- gaseous SnMe3(SiH3), name: trimethyl(silyl)tin: G0W0@ωB97X-D3(BJ)//ωB97X-D3(BJ) (remark: not checked against measurements) binding energy of occupied level 2 (counted from the highest, with levels of like energy grouped) 10.2 eV, binding energy of occupied level 3 (counted from the highest, with levels of like energy grouped) 12.4 eV, binding energy of occupied level 4 (counted from the highest, with levels of like energy grouped) 13.8 eV, binding energy of occupied level 5 (counted from the highest, with levels of like energy grouped) 14.2 eV, binding energy of occupied level 6 (counted from the highest, with levels of like energy grouped) 14.9 eV, binding energy of occupied level 7 (counted from the highest, with levels of like energy grouped) 17.8 eV
- gaseous SnClI, name: chloroiodotin: G0W0@ωB97X-D3(BJ)//ωB97X-D3(BJ) (remark: not checked against measurements) binding energy of occupied level 2 (counted from the highest, with levels of like energy grouped) 9.9 eV, binding energy of occupied level 3 (counted from the highest, with levels of like energy grouped) 10.1 eV, binding energy of occupied level 4 (counted from the highest, with levels of like energy grouped) 11.8 eV, binding energy of occupied level 5 (counted from the highest, with levels of like energy grouped) 12.2 eV, binding energy of occupied level 6 (counted from the highest, with levels of like energy grouped) 15.6 eV, binding energy of occupied level 7 (counted from the highest, with levels of like energy grouped) 21.0 eV
- gaseous ZnMe(OiPr), name: isopropoxo(methyl)zinc: G0W0@ωB97X-D3(BJ)//ωB97X-D3(BJ) (remark: not checked against measurements) binding energy of occupied level 2 (counted from the highest, with levels of like energy grouped) 9.8 eV, binding energy of occupied level 3 (counted from the highest, with levels of like energy grouped) 11.0 eV, binding energy of occupied level 4 (counted from the highest, with levels of like energy grouped) 12.6 eV, binding energy of occupied level 5 (counted from the highest, with levels of like energy grouped) 13.3 eV, binding energy of occupied level 6 (counted from the highest, with levels of like energy grouped) 13.8 eV, binding energy of occupied level 7 (counted from the highest, with levels of like energy grouped) 13.8 eV
- gaseous SbH2(NCO), name: dihydrido(isocyanato)antimony: G0W0@ωB97X-D3(BJ)//ωB97X-D3(BJ) (remark: not checked against measurements) binding energy of occupied level 2 (counted from the highest, with levels of like energy grouped) 10.9 eV, binding energy of occupied level 3 (counted from the highest, with levels of like energy grouped) 12.0 eV, binding energy of occupied level 4 (counted from the highest, with levels of like energy grouped) 13.0 eV, binding energy of occupied level 5 (counted from the highest, with levels of like energy grouped) 15.2 eV, binding energy of occupied level 6 (counted from the highest, with levels of like energy grouped) 15.8 eV, binding energy of occupied level 7 (counted from the highest, with levels of like energy grouped) 17.2 eV
- gaseous GaOF, name: fluorooxogallium: G0W0@ωB97X-D3(BJ)//ωB97X-D3(BJ) (remark: not checked against measurements) binding energy of occupied level 2 (counted from the highest, with levels of like energy grouped) 12.8 eV, binding energy of occupied level 3 (counted from the highest, with levels of like energy grouped) 16.1 eV, binding energy of occupied level 4 (counted from the highest, with levels of like energy grouped) 17.6 eV, binding energy of occupied level 5 (counted from the highest, with levels of like energy grouped) 26.2 eV, binding energy of occupied level 6 (counted from the highest, with levels of like energy grouped) 28.8 eV, binding energy of occupied level 7 (counted from the highest, with levels of like energy grouped) 29.5 eV